Q: What does DFT (r2SCAN) give for Ba3Mg3In8 (No. 71)?
A: The number of 5p electrons per barium atom in filled states is 6.0, the barium 5p band centre (filled states only, Fermi level at zero) is -13.90 eV, the number of 5s electrons per indium atom in filled states is 1.3, the indium 5s band centre (filled states only, Fermi level at zero) is -5.53 eV, the number of 5p electrons per indium atom in filled states is 2.6 and the indium 5p band centre (filled states only, Fermi level at zero) is -2.37 eV.

Task: estimate the DFT (r2SCAN) result for Y2RhIrAl (No. 44).
Answer: number of 3p electrons per aluminum atom in filled states 2.1 and aluminum 3p band centre (filled states only, Fermi level at zero) -3.22 eV

Task: estimate the r²SCAN+U result for Li4NiSi2O7 (No. 1).
Answer: number of 3d electrons per nickel atom in filled states 8.2, centre of gravity of the occupied Ni 3d states with respect to the top of the valence band -2.54 eV, number of 3p electrons per silicon atom in filled states 0.9, centre of gravity of the occupied Si 3p states with respect to the top of the valence band -4.11 eV, number of 2p electrons per oxygen atom in filled states 5.2 and centre of gravity of the occupied O 2p states with respect to the top of the valence band -2.50 eV

Q: What does DFT (r2SCAN) give for Zr3V4Fe2 (No. 2)?
A: The number of 4d electrons per zirconium atom in filled states is 3.2, the zirconium 4d band centre (filled states only, Fermi level at zero) is -1.58 eV, the number of 3d electrons per vanadium atom in filled states is 3.9, the vanadium 3d band centre (filled states only, Fermi level at zero) is -1.44 eV, the number of 3d electrons per iron atom in filled states is 6.8 and the iron 3d band centre (filled states only, Fermi level at zero) is -2.37 eV.

Q: What does DFT (r2SCAN) give for Ti7GaN2 (Fm-3m)?
A: The number of 2p electrons per nitrogen atom in filled states is 4.2 and the nitrogen 2p band centre (filled states only, Fermi level at zero) is -5.24 eV.

Task: estimate the DFT (r2SCAN) result for AgBiO2 (No. 12).
Answer: number of 2p electrons per oxygen atom in filled states 5.0 and centre of gravity of the occupied O 2p states with respect to the top of the valence band -2.84 eV

Q: What does DFT (r2SCAN) give for Mg2Ni3Si5 (Cmc21)?
A: The number of 3d electrons per nickel atom in filled states is 8.9, the nickel 3d band centre (filled states only, Fermi level at zero) is -2.89 eV, the number of 3p electrons per silicon atom in filled states is 3.1 and the silicon 3p band centre (filled states only, Fermi level at zero) is -4.46 eV.

Task: estimate the DFT (r2SCAN) result for AgNi5Te8 (No. 216).
Answer: number of 4d electrons per silver atom in filled states 9.8, silver 4d band centre (filled states only, Fermi level at zero) -5.32 eV, number of 3d electrons per nickel atom in filled states 8.8, nickel 3d band centre (filled states only, Fermi level at zero) -2.37 eV, number of 5s electrons per tellurium atom in filled states 1.9 and tellurium 5s band centre (filled states only, Fermi level at zero) -11.95 eV

Task: estimate the r²SCAN+rVV10 result for AuSn3Te2 (No. 139).
Answer: number of 5d electrons per gold atom in filled states 9.6, gold 5d band centre (filled states only, Fermi level at zero) -4.62 eV, number of 5s electrons per tin atom in filled states 1.8, tin 5s band centre (filled states only, Fermi level at zero) -6.62 eV, number of 5p electrons per tin atom in filled states 2.2 and tin 5p band centre (filled states only, Fermi level at zero) -3.56 eV

Task: estimate the DFT (r2SCAN) result for Li4Ra3P4 (No. 71).
Answer: number of 3p electrons per phosphorus atom in filled states 4.7 and centre of gravity of the occupied P 3p states with respect to the top of the valence band -1.68 eV

Task: estimate the DFT (r2SCAN) result for Y3ZrCu4 (P4/mmm).
Answer: number of 4d electrons per yttrium atom in filled states 2.3, yttrium 4d band centre (filled states only, Fermi level at zero) -2.01 eV, number of 4d electrons per zirconium atom in filled states 3.2, zirconium 4d band centre (filled states only, Fermi level at zero) -2.06 eV, number of 3d electrons per copper atom in filled states 9.7 and copper 3d band centre (filled states only, Fermi level at zero) -3.26 eV

Q: What does DFT (r2SCAN) give for AcH3F6 (No. 160)?
A: The number of 2p electrons per fluorine atom in filled states is 5.6 and the centre of gravity of the occupied F 2p states with respect to the top of the valence band is -1.28 eV.

Q: What does DFT (r2SCAN) give for α-BaCu2S2?
A: The number of 5p electrons per barium atom in filled states is 6.0, the centre of gravity of the occupied Ba 5p states with respect to the top of the valence band is -13.26 eV, the number of 3d electrons per copper atom in filled states is 9.8, the centre of gravity of the occupied Cu 3d states with respect to the top of the valence band is -2.26 eV, the number of 3p electrons per sulfur atom in filled states is 5.2 and the centre of gravity of the occupied S 3p states with respect to the top of the valence band is -3.91 eV.

Task: estimate the DFT (r2SCAN) result for Y3Ru2Sn7 (No. 65).
Answer: number of 5p electrons per tin atom in filled states 2.7 and tin 5p band centre (filled states only, Fermi level at zero) -3.15 eV

Q: What does DFT (r2SCAN) give for Li5InSe4 (No. 59)?
A: The number of 5s electrons per indium atom in filled states is 1.0, the centre of gravity of the occupied In 5s states with respect to the top of the valence band is -5.53 eV, the number of 5p electrons per indium atom in filled states is 1.7, the number of 4p electrons per selenium atom in filled states is 5.1 and the centre of gravity of the occupied Se 4p states with respect to the top of the valence band is -1.34 eV.

Task: estimate the DFT (r2SCAN) result for TiNb2Pt (No. 131).
Answer: number of 3d electrons per titanium atom in filled states 2.8, titanium 3d band centre (filled states only, Fermi level at zero) -1.50 eV, number of 4d electrons per niobium atom in filled states 4.3, niobium 4d band centre (filled states only, Fermi level at zero) -2.34 eV, number of 5d electrons per platinum atom in filled states 8.7 and platinum 5d band centre (filled states only, Fermi level at zero) -4.39 eV

Q: What does DFT (r2SCAN) give for Ti2Ga3Al (No. 65)?
A: The number of 3d electrons per titanium atom in filled states is 3.1, the titanium 3d band centre (filled states only, Fermi level at zero) is -1.77 eV, the number of 4s electrons per gallium atom in filled states is 1.0, the gallium 4s band centre (filled states only, Fermi level at zero) is -6.98 eV, the number of 4p electrons per gallium atom in filled states is 2.3 and the gallium 4p band centre (filled states only, Fermi level at zero) is -3.80 eV.

Task: estimate the DFT (r2SCAN) result for Hf2ZrPd2Cu2As4 (No. 6).
Answer: number of 3d electrons per copper atom in filled states 9.7, copper 3d band centre (filled states only, Fermi level at zero) -3.87 eV, number of 4s electrons per arsenic atom in filled states 1.5, arsenic 4s band centre (filled states only, Fermi level at zero) -12.24 eV, number of 4p electrons per arsenic atom in filled states 3.8 and arsenic 4p band centre (filled states only, Fermi level at zero) -4.33 eV

Q: What does DFT (r2SCAN) give for ZrCd3 (No. 221)?
A: The number of 4d electrons per zirconium atom in filled states is 3.8, the zirconium 4d band centre (filled states only, Fermi level at zero) is -1.25 eV, the number of 4d electrons per cadmium atom in filled states is 10 and the cadmium 4d band centre (filled states only, Fermi level at zero) is -8.90 eV.

Task: estimate the DFT (r2SCAN) result for MgGaBO4 (No. 63).
Answer: number of 4s electrons per gallium atom in filled states 0.5, centre of gravity of the occupied Ga 4s states with respect to the top of the valence band -6.12 eV, number of 4p electrons per gallium atom in filled states 0.8, centre of gravity of the occupied Ga 4p states with respect to the top of the valence band -4.15 eV, number of 2p electrons per boron atom in filled states 1.0 and centre of gravity of the occupied B 2p states with respect to the top of the valence band -5.28 eV

Task: estimate the DFT (r2SCAN) result for YbAl3(BO3)4 (No. 155).
Answer: number of 2p electrons per boron atom in filled states 1.0, centre of gravity of the occupied B 2p states with respect to the top of the valence band -4.78 eV, number of 2p electrons per oxygen atom in filled states 5.0 and centre of gravity of the occupied O 2p states with respect to the top of the valence band -3.02 eV

Q: What does DFT (r2SCAN) give for Ni15In4Si (No. 123)?
A: The number of 3p electrons per silicon atom in filled states is 3.0 and the silicon 3p band centre (filled states only, Fermi level at zero) is -5.06 eV.

Task: estimate the DFT (r2SCAN) result for Nb2InB (No. 166).
Answer: number of 2p electrons per boron atom in filled states 2.4 and boron 2p band centre (filled states only, Fermi level at zero) -3.00 eV

Q: What does DFT (r2SCAN) give for BaGa2Si2O8 (No. 15)?
A: The number of 5p electrons per barium atom in filled states is 5.9, the centre of gravity of the occupied Ba 5p states with respect to the top of the valence band is -10.06 eV, the number of 4s electrons per gallium atom in filled states is 0.5, the centre of gravity of the occupied Ga 4s states with respect to the top of the valence band is -6.05 eV, the number of 4p electrons per gallium atom in filled states is 0.8 and the centre of gravity of the occupied Ga 4p states with respect to the top of the valence band is -3.44 eV.

Q: What does r²SCAN+rVV10 give for CuHgSI (No. 33)?
A: The number of 5p electrons per iodine atom in filled states is 5.6 and the centre of gravity of the occupied I 5p states with respect to the top of the valence band is -2.84 eV.

Q: What does DFT (r2SCAN) give for La12RhIr6 (No. 148)?
A: The number of 5d electrons per lanthanum atom in filled states is 2.1, the lanthanum 5d band centre (filled states only, Fermi level at zero) is -2.23 eV, the number of 4f electrons per lanthanum atom in filled states is 0.2, the lanthanum 4f band centre (filled states only, Fermi level at zero) is -2.38 eV, the number of 4d electrons per rhodium atom in filled states is 8.3 and the rhodium 4d band centre (filled states only, Fermi level at zero) is -3.05 eV.

Q: What does DFT (r2SCAN) give for La2HTe2F (No. 187)?
A: The number of 5s electrons per tellurium atom in filled states is 1.7, the centre of gravity of the occupied Te 5s states with respect to the top of the valence band is -9.83 eV, the number of 5p electrons per tellurium atom in filled states is 4.5, the centre of gravity of the occupied Te 5p states with respect to the top of the valence band is -1.32 eV, the number of 2p electrons per fluorine atom in filled states is 5.5 and the centre of gravity of the occupied F 2p states with respect to the top of the valence band is -5.60 eV.

Q: What does DFT (r2SCAN) give for Ba2Ag4Zn3In (P-4m2)?
A: The number of 5s electrons per indium atom in filled states is 1.6, the indium 5s band centre (filled states only, Fermi level at zero) is -5.33 eV, the number of 5p electrons per indium atom in filled states is 2.9 and the indium 5p band centre (filled states only, Fermi level at zero) is -2.15 eV.

Q: What does DFT (r2SCAN) give for Mg2In8Al (No. 123)?
A: The number of 5s electrons per indium atom in filled states is 1.3, the indium 5s band centre (filled states only, Fermi level at zero) is -5.01 eV, the number of 5p electrons per indium atom in filled states is 2.1, the indium 5p band centre (filled states only, Fermi level at zero) is -3.46 eV, the number of 3p electrons per aluminum atom in filled states is 2.1 and the aluminum 3p band centre (filled states only, Fermi level at zero) is -3.85 eV.

Q: What does r²SCAN+rVV10 give for YAgCuTe3 (No. 11)?
A: The number of 4d electrons per silver atom in filled states is 9.9, the silver 4d band centre (filled states only, Fermi level at zero) is -4.03 eV, the number of 4d electrons per yttrium atom in filled states is 2.0, the number of 3d electrons per copper atom in filled states is 9.8, the copper 3d band centre (filled states only, Fermi level at zero) is -2.86 eV and the number of 5s electrons per tellurium atom in filled states is 1.8.

Task: estimate the DFT (r2SCAN) result for La2CuGa3 (No. 187).
Answer: number of 5d electrons per lanthanum atom in filled states 2.0, lanthanum 5d band centre (filled states only, Fermi level at zero) -1.91 eV, number of 4f electrons per lanthanum atom in filled states 0.1, lanthanum 4f band centre (filled states only, Fermi level at zero) -1.39 eV, number of 3d electrons per copper atom in filled states 9.7 and copper 3d band centre (filled states only, Fermi level at zero) -3.18 eV

Q: What does DFT (r2SCAN) give for CrMn2AsN (No. 121)?
A: The number of 3d electrons per chromium atom in filled states is 4.8, the chromium 3d band centre (filled states only, Fermi level at zero) is -2.49 eV, the number of 3d electrons per manganese atom in filled states is 5.5, the manganese 3d band centre (filled states only, Fermi level at zero) is -3.46 eV, the number of 4s electrons per arsenic atom in filled states is 1.7 and the arsenic 4s band centre (filled states only, Fermi level at zero) is -11.91 eV.